formula & system & functional & remark & isotropic ¹⁷O hyperfine coupling a [MHz] & axial ¹⁷O hyperfine coupling b (A∥ = a + 2b) [MHz] & quadrupole coupling eQVzz/h of ¹⁷O [MHz] & net spin on the atom (in its Voronoi cell) [electrons] \\
\hline
baddeleyite-type hafnium dioxide & Sn atom occupying a Hf lattice site paired with the H interstitial, charge 0, spin 1/2, about C1 symmetry, nucleus: O with 2 Hf at 2.02 to 2.10 Å and 1 Sn at 2.05 Å, 2.05 Å from the atom with the most spin & PBEsol on HSE06 geometries & this charge is never the stable one & -63.6 & -10.4 & -2.19 & 0.071 \\